Computed values

DFT-r2SCAN gives Eu2Li in I4/mmm a states at the Fermi level of 1.12 per eV per atom.
DFT-r2SCAN gives AlCdCuS3 in Cm a shear modulus of 27.6 GPa, a Young's modulus of 73.8 GPa, a Poisson ratio of 0.34, a density of 4.05 g/cm³, a hydrostatic bulk modulus of 75.8 GPa and a universal anisotropy index of 0.99.
DFT-r2SCAN gives MgPd5In4 in P4/mmm a bulk modulus of 127 GPa.
r2SCAN+rVV10 gives C5H5CdCl3N4 in P21/c a mean Bader basin volume (Cd) of 15.8 Å³, a mean Bader basin volume (C) of 8.8 Å³, a mean Bader basin volume (N) of 14.6 Å³, a mean Bader basin volume (H) of 4.8 Å³ and a mean Bader basin volume (Cl) of 30.9 Å³.
DFT-r2SCAN predicts that SnZn2Ti in P4/mmm has a bulk modulus of 106 GPa.
r2SCAN+U predicts that CaFe2O4 in I41/amd has an energy above hull of 84 meV/atom and a density of 4.20 g/cm³. In the lab, CaFe2O4 (Pnma) shows a density of 4.68 g/cm³.
DFT-r2SCAN predicts that Pd11SrSi in C2/m has a states at the Fermi level of 0.89 per eV per atom.
DFT-r2SCAN predicts that KGeIO6 in P312 has a hole mass (in the ab plane) of 16 m_e and a hole mass (along c) of 35 m_e.
DFT-r2SCAN predicts that Ti5Ni2Ge in I4/mcm has an electrons per atom (filled shells, Ge 4p) of 3.4 and a band centre from the Fermi level (filled shells, Ge 4p) of -3.08 eV.
DFT-r2SCAN predicts that RhMgY2O6 in R3 has a magnetic moment of 0.00 μB per atom.
r2SCAN+rVV10 predicts that InAlSb2 in P-4m2 has a mean Bader basin volume (In) of 26.8 Å³, a mean Bader basin volume (Al) of 10.6 Å³ and a mean Bader basin volume (Sb) of 44.8 Å³.
r2SCAN+U+rVV10 gives FeSrRbBr5 in C2/c a nearest neighbours (Fe–Br) of 2.46 Å, a nearest neighbours (Sr–Br) of 2.91 Å and a nearest neighbours (Rb–Br) of 3.29 Å.
DFT-r2SCAN predicts that BaPt3Ga4 in P4/mmm has an electrons per atom (filled shells, Ba 5p) of 5.9, a band centre from the Fermi level (filled shells, Ba 5p) of -13.23 eV, an electrons per atom (filled shells, Pt 5d) of 9.1, a band centre from the Fermi level (filled shells, Pt 5d) of -3.50 eV, an electrons per atom (filled shells, Ga 4s) of 1.2 and a band centre from the Fermi level (filled shells, Ga 4s) of -6.59 eV.
r2SCAN+U gives Mo5Fe4NaO20 in P-1 a hole mass (along a) of 18 m_e.
DFT-r2SCAN gives Ag3Mg9Ca in C2/m a unscreened plasma energy of free electrons of 5.14 eV, a least unscreened plasma energy over polarisations of 5.02 eV, a lowest plasmon of 9.52 eV, a plasmonic quality −ε1/ε2 at 633 nm of 1.5, a sunlight absorbed by an opaque piece of 19 % and a daylight through a 10 nm film of 30 %.
DFT-r2SCAN predicts that GaCo6Mn5 in Cmmm has a resistivity times mean free path along worst axis of 19.4 ×10⁻¹⁶ Ω m² and a spin polarisation of current of 97 %.